Simulation summary

| Compound | Symmetry | Theory | Result |
|---|---|---|---|
| Cr2SnSi3 | C2, No. 5 | DFT-PBEsol | ρ_calc 6.351 g/cm³; mean distance to the closest neighbouring atom 2.518 Å; lattice parameter a 4.587 Å; b lattice parameter 8.077 Å; cell parameter along the c axis 4.885 Å; β (conventional cell) 117.5 ° |
| CuAgZnGeSe4 | C2 | DFT-r2SCAN | ρ_calc 5.572 g/cm³; mean distance to the closest neighbouring atom 2.439 Å; mean Ag–neighbor distance (4 nearest neighbors) 2.602 Å; mean Cu–neighbor distance (4 nearest neighbors) 2.401 Å |
| NiRu7Si12 | C222, No. 21 | DFT-r2SCAN | ρ_calc 6.728 g/cm³; mean distance to the closest neighbouring atom 2.313 Å; lattice parameter a 7.848 Å; b lattice parameter 7.889 Å; cell parameter along the c axis 8.795 Å; mean Ru–neighbor distance (6 nearest neighbors) 2.448 Å |
| AgSbH6 | Fm-3m, No. 225 | DFT-r2SCAN | ρ_calc 3.812 g/cm³; mean distance to the closest neighbouring atom 1.845 Å; lattice parameter a 7.433 Å; average H nearest-neighbor distance 1.840 Å |
| Ag3Au3Sn4Sb4 | P-1, No. 2 | DFT-PBEsol | ρ_calc 9.364 g/cm³; mean distance to the closest neighbouring atom 2.746 Å; lattice parameter a 6.757 Å; b lattice parameter 6.795 Å; mean Au–neighbor distance (7 nearest neighbors) 2.830 Å; mean Ag–neighbor distance (7 nearest neighbors) 2.842 Å |
| Sr2Mg2Ag3AuZn2 | C2, No. 5 | DFT-PBEsol | ρ_calc 6.577 g/cm³; mean distance to the closest neighbouring atom 2.760 Å; lattice parameter a 5.997 Å; b lattice parameter 12.29 Å; cell parameter along the c axis 6.011 Å; β (conventional cell) 93.71 ° |
| MnFeAlB2 | C2/m, No. 12 | DFT-PBEsol | ρ_calc 5.864 g/cm³; mean distance to the closest neighbouring atom 1.996 Å; lattice parameter a 5.782 Å; b lattice parameter 5.675 Å; cell parameter along the c axis 5.687 Å; β (conventional cell) 104.6 ° |
| BaMo2O6 | C2/m | DFT-r2SCAN | ρ_calc 5.189 g/cm³; mean distance to the closest neighbouring atom 1.968 Å; lattice parameter a 5.022 Å; b lattice parameter 9.036 Å; cell parameter along the c axis 6.033 Å; β (conventional cell) 96.12 ° |
| Sn2PbTeO4Br2 | Amm2, No. 38 | DFT-HSE06 | ρ_calc 6.620 g/cm³; mean distance to the closest neighbouring atom 2.388 Å; lattice parameter a 5.566 Å; b lattice parameter 5.500 Å; cell parameter along the c axis 13.04 Å; mean Pb–neighbor distance (4 nearest neighbors) 2.501 Å |
| Mo4As5P | Cm, No. 8 | DFT-r2SCAN | ρ_calc 7.515 g/cm³; mean distance to the closest neighbouring atom 2.437 Å; lattice parameter a 18.27 Å; b lattice parameter 3.413 Å; cell parameter along the c axis 5.911 Å; β (conventional cell) 108.9 ° |
| Pb3Si3C4Ge2 | Cm, No. 8 | DFT-r2SCAN | ρ_calc 7.039 g/cm³; mean distance to the closest neighbouring atom 2.076 Å; lattice parameter a 6.432 Å; b lattice parameter 10.19 Å; cell parameter along the c axis 6.688 Å; β (conventional cell) 104.5 ° |
| Ag2Se3STa2O14 | Pm | HSE06+D3 | ρ_calc 5.651 g/cm³; mean distance to the closest neighbouring atom 1.769 Å; lattice parameter a 6.720 Å; b lattice parameter 7.240 Å; cell parameter along the c axis 6.792 Å; β (conventional cell) 107.8 ° |